First-principles data

AlN(10-10), with one NH2 on each top Al and one H on each top N, band of the N-H stretch of hydrogen-bonded NH2 bonded to Al (one mode per cell) at the reacting site after the step N-H* + HfCl4 → N-HfCl3* + HCl, 0.9 nm² cell by r²SCAN+rVV10 (remark: not checked against measurements; noisy force constants; the product may have lower forms) => infrared intensity (per cell, field normal to the surface) 0.8 km/mol
the first transition state in the aqueous cleavage of the Si-N bond of Si(NH2)2(OH)-NHSiH3 (a cluster model of silicon nitride) by F⁻, 4 further explicit waters, etchant at 1 mol/L, associative path; at this point: Si-F forms by B3LYP-D4/C-PCM => Si-N distance (bond to the leaving group) 1.724 Å, magnitude of the imaginary frequency 114 cm-1, Si-F distance (forming bond) 2.437 Å, angle between the forming bond and the bond to the leaving group 79 degrees
OH adsorbed on Ir(111) precovered with 1.9 (Cp) per nm², 1.61 nm² cell by rev-vdW-DF2 (remark: the layer has a lower arrangement that the search missed) => net Bader charge on the adsorbate -0.48 e, work function change on adsorption 0.09 eV, highest harmonic wavenumber of the adsorbate 3612 cm-1
reaction of 1,3-cyclohexadiene (chd*) to cyclo[CH₂CHCHCHCHCH]* + H* on Cl-covered Mo(110) with 8.0 Cl per nm², 1.12 nm² cell, chd: 1,3-cyclohexadiene by optB88-vdW//rev-vdW-DF2 (remark: the same calculation in rev-vdW-DF2 missed its lab check on clean surfaces' barriers; the barrier may be too low, as DFT didn't follow the whole path) => activation barrier from the adsorbed reactant 1.27 eV, energy of the transition state relative to the gas-phase reactant 0.74 eV
hydroxylated wurtzite ZnO(0001) (5.6 bridging OH/nm²), Cl atom (bonded to Zn of the surface; accepting an H bond from O) of reacted SiHCl3 (split into Cl2HSi (on O) and Cl (on Zn)), surface coverage 0.92 nm⁻² by HSE06 ΔSCF on r²SCAN+rVV10 geometries (remark: its lab check passed, but had no case like this; the slab has an unscreened polarization field; the slab's own field lowers the top's lines by roughly 0.2 eV against the substrate's; other products may be lower) => core-level Cl 2p3/2 binding energy (from the vacuum level of the adsorbate-free surface, calibrated to one measured line) 201.21 eV
individual Ta atom on the (110) surface of Al by r²SCAN+rVV10 => distance to the nearest Al atom (at the easiest hop's saddle) 2.50 Å, height above the clean surface's outermost atom (at the easiest hop's saddle) 1.83 Å, magnitude of its Hirshfeld spin moment (at the easiest hop's saddle) 1.67 μB
Ge monomer on bare GaAs(110) by transition-state theory on HSE06//r²SCAN+rVV10 with r²SCAN+rVV10's prefactor (remark: the same calculation in r2SCAN+rVV10 missed its lab check on barriers) => rate per path of hopping in the easiest direction (25 °C) 64000 s⁻¹, rate per path of hopping in the easiest direction (100 °C) 2e+06 s⁻¹, rate per path of hopping in the easiest direction (250 °C) 1e+08 s⁻¹, rate per path of hopping in the easiest direction (400 °C) 9.3e+08 s⁻¹
α-cristobalite SiO₂(101) with a single-silanol density of 4.9 nm⁻², band of the symmetric N-H stretch of NH2 bonded to Hf (one mode per cell) at the reacting site after the step O-HfBr3* + NH3 → O-HfBr2(NH2)* + HBr (earlier: HfBr4 binds at O-H and loses Br as HBr), A_cell = 1.6 nm² by rev-vdW-DF2 (remark: the product may have lower forms) => mean length of the stretching bonds 1.024 Å
cristobalite-like germanium diselenide [I4̄2d], point defect La_Ge by r²SCAN+rVV10 => displacement of the La atom from the lattice site (charge +1) 2.46 Å
Sc-doped wurtzite ZnO with Sc on 8.33% of cation sites and charge-compensating vacancies on 4.17% of cation sites, zero stress, single Zn₄₂Sc₄O₄₈ SQS, homogeneous polarization switching via the nonpolar h-BN-like phase by r²SCAN+rVV10 => spontaneous polarization (half the charge switched along c) 75.6 μC/cm², mean travel of the anions relative to the cations 1.116 Å, effective charge of an anion over its travel -2.00 e
SiHI2 adsorbed on Si-terminated C54-TiSi2(111) precovered with 3.9 (Cp) per nm², lateral cell area: 1.82 nm² by rev-vdW-DF2 (remark: this method missed its lab check on clean surfaces; the layer rearranges into a higher form than its reference, and a lower one may exist; an adsorbed state may be short-lived; the layer has a lower arrangement that the search missed) => formation energy (against HI(g), SiH4(g) and H2(g)) -1.16 eV
HfO₂ (orthorhombic, Pca21, polar) with 1.56% of the anions replaced by N and 1.56% by F, no applied stress, Hf₃₂O₆₂NF supercell, polarity inversion in 32 f.u. via the lowest-energy unconstrained route found by r2SCAN meta-GGA (remark: not checked against measurements) => switching barrier 63.1 meV per formula unit
LaLuO₃ perovskite, coherent (110) layer, biaxial misfit strain um = -2%, Pnma phase, pseudo-cubic axes ordered a ≤ b by DFT (PBEsol) (remark: the same calculation in PBEsol on the r2SCAN+rVV10 structure missed its lab check) => optical permittivity along a 4.74, optical permittivity along b 4.74, optical permittivity along c 4.50
fluorinated bixbyite In2O3(111), with 10.1 F per nm², recoil ejection of InF from the surface, outward normal kick, whole InF moiety with shared ligands, anchored by 2 In-O, 3 In-F and 1 F-In bonds, In 1.32 Å below the highest atom, 1.78 nm² cell, 0 K by r2SCAN meta-GGA (remark: not checked against measurements) => frozen-atom removal energy (to take neutral InF far away with every atom frozen) 9.66 eV
amorphous Ga2O3, O atom (neighbours Ga at 1.83 Å (which has 4 O), Ga at 1.85 Å (4 O), Ga at 1.86 Å (5 O); 2.79 Å from the defect) at an O vacancy (charge +2; the missing O was bonded to 2 Ga; nearest metals Ga at 2.5 Å, Ga at 2.9 Å, Ga at 3.2 Å, Ga at 3.4 Å and Ga at 3.6 Å) by LAK ΔSCF on r²SCAN geometries (remark: not checked against measurements; a learned potential made the glass; includes a lasting rearrangement of the glass; without the cell's charged background, about 0.2 eV higher per unit of positive charge) => core-level O 1s binding-energy shift (relative to its element's mean in the defect-free film) 1.05 eV
H₃PO₄-assisted hydrolysis of the Si–N bond in the SiCN cluster model SiF₃-NHCH₃ in aqueous solution, associative attack at 1 molar etchant, with 3 more water molecules included explicitly by ωB97M-V/SMD//B3LYP-D4 (remark: this method missed its lab check) => Gibbs energy of the reactant complex relative to the separated reactants (25 °C) 29.7 kJ/mol, Gibbs energy of the first intermediate relative to the separated reactants (adduct, 25 °C) 6.9 kJ/mol, Gibbs energy of the second transition state relative to the separated reactants (2 H transfers, 25 °C) 21.9 kJ/mol, Gibbs energy of the second intermediate relative to the separated reactants (adduct, 25 °C) -48.6 kJ/mol, Gibbs energy of the third transition state relative to the separated reactants (Si-O forms, 25 °C) -29.7 kJ/mol, Gibbs energy of the third intermediate relative to the separated reactants (adduct, 25 °C) -67.3 kJ/mol